At the r2SCAN+D3(BJ)-ATM level, ordered In0.8Ga0.2P0.8As0.2 [I-4m2, No. 119] (remark: doubtful) shows an orientationally averaged electronic relative permittivity εr,∞ of 10.14 and a zero-frequency electronic refractive index (directional average) of 3.185. According to DFT-PBEsol, ordered Na0.5Li1.5SrO2 [Cm, No. 8] has an orientationally averaged electronic relative permittivity εr,∞ of 3.432 and a zero-frequency electronic refractive index (directional average) of 1.853. As measured, ZnGeN2 (Pna21) has a refractive index of 2.34 (film, at 632.8 nm, in the basal plane, TM guided mode, assumed to be n_y). At the DFT-PBEsol level, orthorhombic ZnGeN2 [Pna21] shows an orientationally averaged electronic relative permittivity εr,∞ of 6.058 and a zero-frequency electronic refractive index (directional average) of 2.461. According to DFT-r2SCAN, CsAgC2 [C2/m, No. 12] has an orientationally averaged electronic relative permittivity εr,∞ of 3.092 and a zero-frequency electronic refractive index (directional average) of 1.758.